Simulation summary

Formula; Space group; Theory; Absorption length at 30.4 nm (TDDFT) [nm]; Absorption length at 58.4 nm (TDDFT) [nm]; TDDFT reflectance at 30.4 nm [%]; TDDFT reflectance at 58.4 nm [%]
cubic LiAlSi; F-43m, cubic; DFT-r2SCAN; 486.6; 144.6; 0.08; 2.4
trigonal MoRe3B4; P-3m1, trigonal; DFT-r2SCAN; 26.1; 4.9; 0.50; 48.6
orthorhombic W5Ir2B14; Pmmn, orthorhombic; DFT-r2SCAN; 21.2; 5.7; 0.67; 42.6
LiRu7N; Cmc21; DFT-r2SCAN; 19.3; 4.3; 0.99; 26.0
Re14RuOs; P3m1; DFT-r2SCAN; 37.3; 3.9; 0.29; 49.6
Tc2Os3C; P-3m1; DFT-r2SCAN; 20.3; 3.8; 0.88; 40.2
CsCl-type CeAl; -; DFT-r2SCAN; 46.0; 13.6; 0.84; 3.1
Cu4ZnFeGe2S8; Amm2; DFT-r2SCAN; 54.7; 15.1; 0.24; 9.9
cubic Mg2Si; -; DFT-r2SCAN; 862.9; 146.2; 0.02; 1.3
hexagonal MoTc2C2; P-6m2, hexagonal; DFT-r2SCAN; 15.7; 4.7; 0.62; 34.8
Co3Si8; Pm-3m; DFT-r2SCAN; 50.5; 20.4; 0.39; 16.0
orthorhombic Re2IrB6; Pmmn, orthorhombic; DFT-r2SCAN; 28.8; 5.4; 1.16; 39.3
rhombohedral TiWC2; R-3m, rhombohedral; DFT-r2SCAN; 16.5; 5.4; 0.53; 32.9
hexagonal RuOsB4; P-6m2, hexagonal; DFT-r2SCAN; 27.4; 5.3; 1.48; 42.9
hexagonal RuOsB2; P-6m2, hexagonal; DFT-r2SCAN; 19.1; 4.6; 1.65; 36.4
stishovite (SiO2); P42/mnm, tetragonal; DFT-r2SCAN; 17.5; 4.0; 2.44; 31.5
tetragonal LaMo2Si2C; P4/mmm, tetragonal; DFT-r2SCAN; 18.8; 12.4; 0.71; 7.6
trigonal MgAl2Si2; P-3m1, trigonal; DFT-r2SCAN; 486.4; 193.1; 0.09; 2.8
rhombohedral TiNbC2; R-3m, rhombohedral; DFT-r2SCAN; 10.4; 6.2; 1.32; 31.1
trigonal LaAl2Si2; P-3m1, trigonal; DFT-r2SCAN; 109.2; 29.2; 0.38; 1.7
rhombohedral LiSiB3; R-3m, rhombohedral; DFT-r2SCAN; 123.2; 22.6; 0.33; 9
cubic VRu3C; Pm-3m, cubic; DFT-r2SCAN; 18.0; 5.1; 0.69; 29.6
orthorhombic NiCrTiS4; Imma, orthorhombic; DFT-r2SCAN; 35.1; 10.6; 0.15; 19.7
monoclinic TlCr3V2S8; Cm, monoclinic; DFT-r2SCAN; 52.1; 10.7; 0.16; 17.9